DFT results

## Ag3TeS4 in I-42m
r2SCAN+rVV10 results
interband imaginary permittivity ε″ at 3 eV: 7.1
interband imaginary permittivity ε″ at 5 eV: 3.5

## Ca2Ni2Sn in No. 15
r²SCAN results
EFG V_zz (Ca): 2.62 ×10²¹ V/m²
η_Q(Ca): 0.76
Ca quadrupolar coupling constant C_Q (absolute value): 2.58 MHz
frequency of the uppermost Ca NQR line: 0.519 MHz
EFG V_zz (Ni): 1.20 ×10²¹ V/m²
η_Q(Ni): 0.27

## Ca2Cu4AlGe3 in No. 115
r²SCAN results
Fermi-level density of states: 0.36 per eV per atom

## RbZnInBr4 in P21/m
r2SCAN+rVV10 results
number of 5p electrons per indium atom in filled states: 0.8
number of 4p electrons per bromine atom in filled states: 5.6
occupied Br 4p band center relative to the valence band maximum: -1.92 eV

## SnIr2S5 in No. 10
r2SCAN + spin-orbit coupling results
band gap E_g including spin-orbit coupling (r2SCAN): 1.21 eV

## Ca3YPd8 in No. 160
r²SCAN results
heat of formation: -0.74 eV/atom

## BaCu2Si in R-3m
r²SCAN results
theoretical E_g: 0.00 eV

## UTcNi2 in No. 123
r²SCAN results
λ at the reflectance dip: 580 nm
reflectivity at the dip: 55 %

## Tm2ReC2 in No. 62
r²SCAN results
bare conduction-electron plasma energy E_p: 2.74 eV
smallest principal Drude plasma energy ħω_p: 2.34 eV
lowest plasmon energy ħω_pl: 18.14 eV
solar absorptance at zero transmittance: 54 %
T_vis of a 10 nm film: 32 %
bandwidth of hyperbolic dispersion: 0.00 eV

## C11H18N4O5SZn in P-1
r2SCAN+rVV10 shifted to the HSE06 gap results
photon energy hν at the 1 per micron onset of direct absorption: 5.64 eV
theoretical energy difference ΔE (absorption onset minus band gap): 0.22 eV
photon energy hν at the 10 per micron onset of direct absorption: 5.84 eV
α_dir(589 nm): 0.00 per μm
ideal solar cell efficiency η (thickness L = 0.5 μm, direct absorption): 0.0 %

## TiCoZn2 in P21/m
r²SCAN results
ρ × λ (worst axis): 48.9 ×10⁻¹⁶ Ω m²

## thorium digermanide (ThGe2) in No. 65
r²SCAN results
Fermi-level density of states: 0.32 per eV per atom

## In2SnI2Cl2 in No. 71
r2SCAN+rVV10 results
m_h* along c: 0.42 m0
hole effective mass along the a axis: 0.57 m0
hole effective mass along b: 1.4 m0

## Co2O3F in No. 64
r2SCAN+U results
avg. Bader vol. (Co): 7.3 Å^3
avg. Bader vol. (O): 11.1 Å^3
avg. Bader vol. (F): 10.8 Å^3

## CsPbI2F in No. 123
r2SCAN+rVV10 results
hole effective mass in the ab plane: 0.16 m0
m_h* along c: 0.48 m0

## NH4AuBr3 in No. 26
r2SCAN+rVV10 results
C44: 12.5 GPa
C55: 12.3 GPa
C66: 2.0 GPa

## SrFe2AsN in Cmcm
r²SCAN results
plasma energy ħω_p: 0.73 eV
Fermi-surface rms average of v_F: 1.90 ×10⁵ m/s
ρ_0λ product: 204 ×10⁻¹⁶ Ω m²
lowest plasma frequency ω_p: 0.39 eV
largest principal plasma frequency: 1.01 eV
resistivity–mean free path product along the best axis: 125 ×10⁻¹⁶ Ω m²

## SrTiF5 in No. 14
HSE results
theoretical E_g: 3.31 eV

## C7H6Cl2N2O in No. 14
r2SCAN+rVV10 results
convex hull distance ΔE_hull: 325 meV/atom
cohesive energy per atom: 4.77 eV/atom
crystallographic density D_x: 1.68 g/cm³

## Cs2ReClF6 in No. 12
HSE results
theoretical E_g: 1.68 eV

## C5H9ErN2O8 in C2221
r2SCAN+rVV10 results
Pugh's ratio B/G: 3.15
longitudinal speed of sound: 5.10 km/s
v_t: 2.41 km/s
Debye-averaged speed of sound: 2.71 km/s
Debye temp.: 375 K
κ_ph,min: 1.2 W/m-K

## Cs2RbMn2Br7 in No. 139
r2SCAN+U+rVV10 results
convex hull distance ΔE_hull: 24 meV/atom
crystallographic density D_x: 4.20 g/cm³

## Ba2ZnSb in Amm2
r2SCAN+rVV10 results
d(log moment)/d(log volume): -0.97
bulk modulus of elasticity: 28.6 GPa

## Pd8Sn2Te in No. 139
r²SCAN results
theoretical E_g: 0.00 eV